DFT results

rhombohedral ordered Ge1.5Si1.5N4 [R3]
functional: PET-OMat-S+D3(BJ) (machine-learned potential)
lowest optical-branch frequency at the BZ center (negative for an imaginary mode): 167.5 cm⁻¹

trigonal S [P3121], at 1.5 gigapascals
functional: PBE+D3
lowest optical-branch frequency at the BZ center (negative for an imaginary mode): 148.6 cm⁻¹

trigonal ordered Sc0.5Al0.5N [P-3m1], under biaxial strain of +1.5% in the (0001) plane, other dimensions fixed
functional: PBEsol
lowest optical-branch frequency at the BZ center (negative for an imaginary mode): 119.7 cm⁻¹

rhombohedral CaGa2As2 [R-3m], -1% axial strain in the [11-20] direction
functional: PET-OMAD-S (machine-learned potential)
lowest optical-branch frequency at the BZ center (negative for an imaginary mode): 71.75 cm⁻¹

orthorhombic Ga2AlNAs2 [Imm2]
functional: PBEsol
lowest optical-branch frequency at the BZ center (negative for an imaginary mode): 63.22 cm⁻¹

hexagonal BN [P-6m2], (0001) biaxial strain, ε = -0.8%
functional: rev-vdW-DF2
lowest optical-branch frequency at the BZ center (negative for an imaginary mode): 47.71 cm⁻¹

AlCl3, two-dimensional structure
functional: PET-OMat-S (machine-learned potential)
lowest optical-branch frequency at the BZ center (negative for an imaginary mode): 106.2 cm⁻¹

TaGa3 [I4/mmm]
functional: LDA
lowest optical-branch frequency at the BZ center (negative for an imaginary mode): 87.87 cm⁻¹